First-principles data

| formula | symmetry | case | functional | remark | result |
|---|---|---|---|---|---|
| GaSb | F-43m | interstitial H at the Ga core of the 30° Shockley partial, Burgers vector 1/6⟨112⟩, line along ⟨110⟩, glide plane (111), core structure: glide set, with its core atoms paired along the line, one defect per 17.3 Å of line | r2SCAN | this method missed its lab check in Si; includes the potential of a charged line, which depends on the cell | E_b to the dislocation (q = +1, E_b > 0 attractive) 1.31 eV |
| ZrSiO4 | I41/amd | F on O's site next to a vacancy of O, charge -2, spin 1/2, about Cs symmetry, nucleus: Zr with 7 O at 2.23 to 2.79 Å and 1 Si at 2.52 Å, with the most spin | HSE06 | - | N↑ − N↓ in the atom's Voronoi cell 0.545 electrons; net s-electron spin within the atom's projector augmented-wave sphere 0.035 electrons; spin-up minus spin-down p occupation in the atom's PAW sphere 0.002 electrons; integrated d spin density inside the atomic PAW sphere 0.356 electrons; N_f↑ − N_f↓ in the atom's PAW sphere 0.001 electrons |
| the product complex of the gas-phase oxygen transfer NbHCp2 + N2O → NbH(O)Cp2 + N2 | - | triplet | PBE0-D3(BJ)//ωB97X-D3(BJ) | not checked against measurements | enthalpy relative to the separated reactants at 298 K -139.2 kJ mol⁻¹ |
| reaction of Si(OH)2F-OH with HF and HCl in water that cleaves its Si-O bond | - | 3 further explicit waters, etchant at 1 mol/L, its parts already together, associative path | ωB97M-V/C-PCM//B3LYP-D4 | this method missed its lab check; in ωB97M-V/SMD it lies below a neighboring minimum, so is no barrier from that side | Gibbs free energy of the second transition state (H transfer) relative to the separated reactants at 25 °C 26.3 kJ mol⁻¹ |
| non-crystalline In–Ga–Zn oxide with [In]:[Ga]:[Zn] = 1:4:1 | - | Zn atom (bonded to 4 O; 3.88 Å from the defect) at an O vacancy holding one H (charge +1; as H on metal; the missing O was bonded to 1 In and 2 Ga; nearest metals Ga at 2.1 Å, In at 2.5 Å, Ga at 2.6 Å, Ga at 3.2 Å and Ga at 3.4 Å) | r2SCAN | not checked against measurements; a learned potential made the glass; without the cell's charged background, about 0.2 eV higher per unit of positive charge; with the core hole its sign may differ | initial-state Zn 1s core-level binding energy shift relative to the Zn average in the defect-free film 0.34 eV; defect-induced initial-state shift in the Zn 1s binding energy of the same atom 0.17 eV |
| reaction Si3H8* → SiH3SiH2SiH2* + H* on Ru/Si-terminated CsCl-type RuSi(110) precovered with 12.3 O per nm² | - | 0.97 nm² cell | rev-vdW-DF2 | the layer has a lower arrangement that the search missed; the surface itself rearranges; counts from the reactant's rearranged layer; the search may have missed a lower arrangement of the layer; may include a further rebuilding of the surface | d(Si–H) at the transition state for the bond being cleaved 1.69 angstrom; rigid-slab imaginary frequency at the first-order saddle point, given as a positive number 150 cm-1; total net Bader charge of the adsorbed species in the TS geometry 0.17 e; ZPE correction to the forward barrier -0.02 eV |
| EtOH adsorbed on bare tetragonal SrTiO3(001), SrO-ended | - | coverage 0.83 per nm², reacted: split into C2H5O (on Sr) and H (on O), 1 O-H bond opened | r2SCAN+rVV10 | the real surface's reconstruction is left out | shortest bond from adsorbate O to surface Sr 2.54 angstrom; shortest bond from adsorbate H to surface O 0.98 angstrom; min. d(H···O), H-bond with surface O-H as the donor 1.64 angstrom |
| interstitial H near the interface of amorphous Al2O3 on ZnO(11-20) | - | 1.9 Å into the amorphous Al2O3 from interface 1, bonded to 1 O at charge +1, bonded to 1 Al at charge -1, Fermi level at the VBM of ZnO, against H2 molecules | r2SCAN | one site in one model; not checked against measurements | ΔH_f (q = +1) -2.01 eV; ΔH_f (q = 0) 2.27 eV; ΔH_f (q = -1) 3.10 eV |